Computed values

r2SCAN predicts that Hg<sub>3</sub>BeS<sub>4</sub> in I-42m, No. 121 (remark: signs depend on the cell's orientation) has an e<sub>14</sub> of -0.71 C m⁻² and an e<sub>36</sub> of -0.24 C m⁻².

r²SCAN+rVV10 and r²SCAN gives tetragonal HgBeTe2 in P-4m2, no. 115 (remark: signs depend on the cell's orientation) an e<sub>15</sub> of -0.18 C m⁻² and an e<sub>31</sub> of -0.08 C m⁻².

r²SCAN+U and HSE06 predicts that Gd<sub>5</sub>V<sub>2</sub>O<sub>12</sub> in C2, No. 5 (remark: signs depend on the cell's orientation) has an e<sub>14</sub> of 0.04 C m⁻², an e<sub>16</sub> of -0.07 C m⁻², an e<sub>21</sub> of 0.19 C m⁻², an e<sub>22</sub> of 1.11 C m⁻², an e<sub>23</sub> of 0.42 C m⁻² and an e<sub>25</sub> of -0.09 C m⁻².

r2SCAN gives ZrSnO<sub>4</sub> in I-4m2, No. 119 (remark: signs depend on the cell's orientation) an e<sub>15</sub> of -0.01 C m⁻² and an e<sub>31</sub> of -0.29 C m⁻².

r2SCAN gives K3La(AsO4)2 in P21 (remark: signs depend on the cell's orientation) an e<sub>34</sub> of 0.06 C m⁻² and an e<sub>36</sub> of 0.00 C m⁻².

r2SCAN gives half-Heusler HfRhSb (remark: signs depend on the cell's orientation) an e<sub>14</sub> of -0.23 C m⁻².

r²SCAN+U and HSE06 predicts that Sr<sub>3</sub>CaNi<sub>2</sub>W<sub>2</sub>O<sub>12</sub> in P1, No. 1 (remark: signs depend on the cell's orientation) has an e<sub>11</sub> of -0.16 C m⁻², an e<sub>12</sub> of -0.09 C m⁻², an e<sub>13</sub> of 0.21 C m⁻², an e<sub>14</sub> of 0.03 C m⁻², an e<sub>15</sub> of 0.09 C m⁻² and an e<sub>16</sub> of -0.09 C m⁻².

r²SCAN+rVV10 and r²SCAN gives MgCd<sub>2</sub>Se<sub>3</sub> in Imm2, No. 44 (remark: signs depend on the cell's orientation) an e<sub>15</sub> of -0.22 C m⁻², an e<sub>24</sub> of 0.23 C m⁻², an e<sub>31</sub> of -0.24 C m⁻², an e<sub>32</sub> of 0.23 C m⁻² and an e<sub>33</sub> of 0.01 C m⁻².

r2SCAN gives Li<sub>2</sub>GeO<sub>3</sub> in Cmc2<sub>1</sub>, No. 36 (remark: signs depend on the cell's orientation) an e<sub>15</sub> of -0.16 C m⁻², an e<sub>24</sub> of -0.22 C m⁻², an e<sub>31</sub> of -0.27 C m⁻², an e<sub>32</sub> of -0.39 C m⁻² and an e<sub>33</sub> of 1.09 C m⁻².

r2SCAN gives Zn3Al2Se6 in R3 (remark: signs depend on the cell's orientation) an e<sub>11</sub> of 0.05 C m⁻², an e<sub>14</sub> of 0.02 C m⁻², an e<sub>15</sub> of -0.07 C m⁻², an e<sub>22</sub> of 0.00 C m⁻², an e<sub>31</sub> of -0.09 C m⁻² and an e<sub>33</sub> of 0.02 C m⁻².

r²SCAN and HSE06 predicts that Gd<sub>3</sub>CuGeS<sub>7</sub> in P6<sub>3</sub>, No. 173 (remark: signs depend on the cell's orientation) has an e<sub>14</sub> of 0.07 C m⁻², an e<sub>15</sub> of 0.24 C m⁻², an e<sub>31</sub> of 0.41 C m⁻² and an e<sub>33</sub> of -1.67 C m⁻².

r2SCAN predicts that Ca<sub>2</sub>WO<sub>5</sub> in C2, No. 5 (remark: signs depend on the cell's orientation) has an e<sub>34</sub> of -0.01 C m⁻² and an e<sub>36</sub> of -0.04 C m⁻².

r²SCAN+rVV10 and r²SCAN predicts that CaNb2F12 in C2 (remark: signs depend on the cell's orientation) has an e<sub>34</sub> of -0.01 C m⁻² and an e<sub>36</sub> of 0.01 C m⁻².

r2SCAN gives Ca2ScAlS5 in Cmc21 (remark: signs depend on the cell's orientation) an e<sub>15</sub> of 0.29 C m⁻², an e<sub>24</sub> of 0.19 C m⁻², an e<sub>31</sub> of 0.36 C m⁻², an e<sub>32</sub> of 0.21 C m⁻² and an e<sub>33</sub> of 0.86 C m⁻².

r²SCAN+rVV10 and r²SCAN predicts that Mo2TeSe3 in P-6m2 (remark: signs depend on the cell's orientation) has an e<sub>22</sub> of -0.05 C m⁻².

r²SCAN+rVV10 and r²SCAN predicts that Sr<sub>4</sub>BiPO in I4mm, No. 107 (remark: signs depend on the cell's orientation) has an e<sub>15</sub> of -0.09 C m⁻², an e<sub>31</sub> of -0.08 C m⁻² and an e<sub>33</sub> of 0.49 C m⁻².

r2SCAN predicts that Te<sub>2</sub>O<sub>5</sub> in P2<sub>1</sub>, No. 4 (remark: signs depend on the cell's orientation) has an e<sub>34</sub> of 0.91 C m⁻² and an e<sub>36</sub> of -0.09 C m⁻².

r2SCAN predicts that B4CO4 in I-4 (remark: signs depend on the cell's orientation) has an e<sub>14</sub> of 0.45 C m⁻², an e<sub>15</sub> of -0.57 C m⁻², an e<sub>31</sub> of -0.44 C m⁻² and an e<sub>36</sub> of 0.52 C m⁻².

r2SCAN predicts that Sr<sub>2</sub>La<sub>2</sub>MgTi<sub>3</sub>O<sub>12</sub> in P1, No. 1 (remark: signs depend on the cell's orientation) has an e<sub>21</sub> of 0.80 C m⁻², an e<sub>22</sub> of -1.18 C m⁻², an e<sub>23</sub> of -0.35 C m⁻², an e<sub>24</sub> of 0.03 C m⁻², an e<sub>25</sub> of 0.06 C m⁻² and an e<sub>26</sub> of -2.47 C m⁻².

r²SCAN+rVV10 and r²SCAN gives TlSmP2Se6 in P21 (remark: signs depend on the cell's orientation) an e<sub>14</sub> of 0.07 C m⁻², an e<sub>16</sub> of -0.07 C m⁻², an e<sub>21</sub> of -0.09 C m⁻², an e<sub>22</sub> of -0.07 C m⁻², an e<sub>23</sub> of -0.02 C m⁻² and an e<sub>25</sub> of 0.07 C m⁻².

r2SCAN predicts that GaAlP<sub>2</sub> in R3m, No. 160 (remark: signs depend on the cell's orientation) has an e<sub>15</sub> of 0.05 C m⁻², an e<sub>22</sub> of 0.06 C m⁻², an e<sub>31</sub> of 0.04 C m⁻² and an e<sub>33</sub> of -0.07 C m⁻².

r2SCAN predicts that chalcopyrite ZnSnN2 in I-42d (remark: signs depend on the cell's orientation) has an e<sub>14</sub> of 0.47 C m⁻² and an e<sub>36</sub> of 0.53 C m⁻².

r2SCAN gives SrCaLaSbO<sub>6</sub> in Pc, No. 7 (remark: signs depend on the cell's orientation) an e<sub>11</sub> of 0.24 C m⁻², an e<sub>12</sub> of 0.07 C m⁻², an e<sub>13</sub> of -0.04 C m⁻², an e<sub>15</sub> of 0.20 C m⁻², an e<sub>24</sub> of -0.21 C m⁻² and an e<sub>26</sub> of 0.02 C m⁻².

r²SCAN+rVV10 and r²SCAN gives SrAg<sub>2</sub>SnSe<sub>4</sub> in I222, No. 23 (remark: signs depend on the cell's orientation) an e<sub>14</sub> of 0.04 C m⁻², an e<sub>25</sub> of -0.01 C m⁻² and an e<sub>36</sub> of -0.15 C m⁻².